r²SCAN gives a neutral missing Si atom (next to 4 C) in GeSi₃C₃Sn (space group P3m1) (32-atom cell, μi = μi(pure element)) (remark: doubtful) an E_f of 4.21 eV.

SevenNet-l3i5 (machine-learned potential) gives a neutral missing Nb atom (site 1 of 3) in TaNb₅N₆ (space group Pmm2) (24-atom cell, μi = μi(pure element)) an E_f of 3.38 eV.

PET-OMat-S (machine-learned potential) predicts that a neutral missing Hf atom in KLiHfN₂ (space group Pmm2) (30-atom cell, μi = μi(pure element)) has an E_f of 10.18 eV.

rVV10 predicts that the neutral Cu interstitial in GeBi₂Te₄ (space group R-3m) (28-atom cell, μi = μi(pure element)) has an E_f of 0.92 eV.

PET-OMat-S (machine-learned potential) gives a neutral Zn interstitial in ScZnAlO4 (space group R3m) (28-atom cell, from the pure elements) an E_f of 4.84 eV.

PET-MAD-S 1.6 (machine-learned potential) predicts that a neutral missing Ti atom (8-fold site) in Ti₅Ge₃ (space group P6₃/mcm) (32-atom supercell, Ti-rich conditions) has an E_f of 2.42 eV.

GGA-PBE predicts that a neutral missing Sb atom in Al₃AsSb₂ (space group Imm2) (30-atom cell, μi = μi(pure element)) (remark: doubtful: it includes the strain energy of another functional's geometry) has an E_f of 2.89 eV.

PET-OMat-S (machine-learned potential) predicts that a neutral Ta vacancy (next to 8 Ta) in Ta3Nb (space group Fm-3m) (32-atom cell, Ta-rich) has an E_f of 2.75 eV.

PET-OMat-S (machine-learned potential) predicts that neutral Sn on the Ag site (site 1 of 3) in Ag₃Cu₃Sn₂ (space group Pm) (32-atom cell, μi = μi(pure element)) has an E_f of 0.58 eV.

LDA predicts that a neutral Ga vacancy (site 1 of 5) in Ga5AlAs6 (space group P3m1) (48-atom cell, from the pure elements) (remark: doubtful: it includes the strain energy of another functional's geometry) has an E_f of 3.39 eV.

MACE-MPA-0 (machine-learned potential) gives a neutral Si-on-Ge antisite (next to 1 Si and 3 Sn) in SnSi2Ge3 (space group P3m1) (24-atom cell, from the pure elements) an E_f of 0.05 eV.

SevenNet-0+D3(BJ) (machine-learned potential) gives neutral W on the Mo site in WMoS₃Se (space group P3m1) (24-atom cell, μi = μi(pure element)) an E_f of 0.14 eV.

GGA-PBEsol gives the neutral H interstitial in VNbO₄ (space group P-42₁m) (24-atom cell, μi = μi(pure element)) an E_f of 0.43 eV.

GGA-PBE predicts that a neutral Zn-on-Si antisite in ZnSiO3 (space group C2/m) (30-atom cell, from the pure elements) has an E_f of 7.38 eV.

r²SCAN predicts that a neutral Lu-on-Al antisite (12-fold site) in LuThAl6 (space group P-6m2) (24-atom cell, from the pure elements) has an E_f of 1.12 eV.

MACE-MPA-0 (machine-learned potential) gives a neutral Si vacancy in Zn2SiO4 (space group I-42d) (28-atom cell, from the pure elements) an E_f of 14.24 eV.

TPSS predicts that a neutral missing C atom in Ge₇C (space group P3m1) (32-atom supercell, C-rich conditions) (remark: doubtful: it includes the strain energy of another functional's geometry) has an E_f of -2.05 eV.

GGA-PBEsol gives a neutral missing Ti atom (site 1 of 2) in BST 50/50 (space group Cm) (30-atom cell, μi = μi(pure element)) an E_f of 15.01 eV.

SevenNet-0 (machine-learned potential) gives a neutral N interstitial in TaNbP4 (space group Cm) (36-atom cell, from the pure elements) an E_f of 1.42 eV.

PBE+D3(BJ) gives a neutral missing Se atom (site 4 of 4) in HfSSe (space group Pm) (24-atom cell, μi = μi(pure element)) (remark: doubtful) an E_f of 3.72 eV.

LDA gives a neutral missing Zn atom (site 3 of 3) in Mg₃Zn₅O₈ (space group Amm2) (32-atom cell, μi = μi(pure element)) an E_f of 6.22 eV.

r²SCAN gives a neutral Sc vacancy in ScGe2SbTe5 (space group P3m1) (36-atom cell, from the pure elements) (remark: doubtful: it includes the strain energy of another functional's geometry) an E_f of 4.95 eV.

WC gives a neutral missing Sb atom (next to 1 Al and 3 Ga) in GaAl₃AsSb₃ (space group R3m) (32-atom cell, μi = μi(pure element)) (remark: doubtful: it includes the strain energy of another functional's geometry) an E_f of 2.73 eV.

r²SCAN+D3(BJ) gives a neutral missing Hf atom (next to 1 S and 5 Se) in Hf₃SSe₅ (space group Cm) (27-atom cell, μi = μi(pure element)) an E_f of 8.25 eV.

LDA gives the neutral Ga self-interstitial in In₂GaN₃ (space group P3m1) (36-atom cell, μi = μi(pure element)) (remark: doubtful: it includes the strain energy of another functional's geometry) an E_f of 2.75 eV.

RPBE predicts that a neutral S vacancy (site 4 of 5) in a sheet of Hf3S5Te (27-atom cell, from the pure elements) (remark: doubtful: it includes the strain energy of another functional's geometry) has an E_f of 3.60 eV.

PBE+D3(BJ) gives a neutral missing Se atom (site 4 of 7) in W₄SSe₇ (space group P3m1) (36-atom cell, μi = μi(pure element)) an E_f of 3.08 eV.

GGA-PBEsol gives a neutral missing K atom in KHg₂ (space group Imma) (24-atom supercell, K-rich conditions) an E_f of 1.28 eV.

GGA-PBEsol predicts that the neutral N self-interstitial in HfTiN₂ (space group P4/mmm) (32-atom cell, μi = μi(pure element)) has an E_f of 2.29 eV.

PET-OMat-S (machine-learned potential) gives a neutral missing Si atom (next to 1 Si and 3 Sn) in Si₂GeSn (space group P3m1) (36-atom cell, μi = μi(pure element)) an E_f of 1.51 eV.

GGA-PBE predicts that the neutral Cu interstitial in altaite (lead monotelluride) (32-atom supercell, Pb-rich conditions) (remark: doubtful) has an E_f of 0.82 eV.

PET-OMat-S (machine-learned potential) gives a neutral missing Ba atom in cubic double perovskite Ba₂CaOsO₆ (30-atom cell, μi = μi(pure element)) an E_f of 5.39 eV.